Computed values

Task: estimate the SevenNet-l3i5 (machine-learned potential) result for Rh2CoNi (#12).
Answer: compression modulus 167 GPa

Task: estimate the HSE result for Si4GeSn3 (R3m) (-2% biaxial strain in the (0001) plane).
Answer: theoretical band gap Eg 0.0 eV

Task: estimate the SG4 result for GaB4As3PSb (P1) (-1.6% uniaxial strain along [100]).
Answer: atomic volume 15 Å³ per atom

Task: estimate the LDA result for Sc3N2 (#164).
Answer: DOS within ~0.2 eV of EF 0.299 states/eV per atom

Q: What does RPA@r²SCAN give for YNiCuZn (#160)?
A: The formation energy per atom is -0.3 eV atom⁻¹.

Task: estimate the rMGGAC result for ZrAuLi2 (#25).
Answer: DOS within ~0.2 eV of EF 0.558 states/eV per atom and average Fermi velocity 4.185 10⁵ m/s

Q: What does rMS-RPBEl give for RbAg3Te2 (#164) (under biaxial strain of +1.6% in the (0001) plane)?
A: The strain-induced change in total energy is 0.832 meV per atom and the average in-plane stress (σxx + σyy)/2 (tensile > 0) is 0.223 GPa.

Task: estimate the MACE-MPA-0 (machine-learned potential) result for LuTaN2O (Ima2) (remark: doubtful; without LO-TO splitting).
Answer: highest Γ-point phonon frequency 893 cm-1

Q: What does r²SCAN+D3(BJ) give for Ti2PtS4Se2 (P3m1) (on the lattice of Hf2PtS4Se2)?
A: The lowest optical-branch frequency at the BZ center (negative for an imaginary mode) is 18.09 cm-1.

Task: estimate the HISS result for In3Ga2As2Bi3 (R3m).
Answer: theoretical band gap Eg 0.0 eV

Q: What does RPA@r²SCAN give for TaV3C4 (Pm-3m)?
A: The formation energy per atom is -0.5 eV atom⁻¹.

Q: What does ωB97X give for AuBC4N4 (#215) (lattice parameters set to CuBC4N4 values)?
A: The theoretical min. direct gap is 10.31 eV.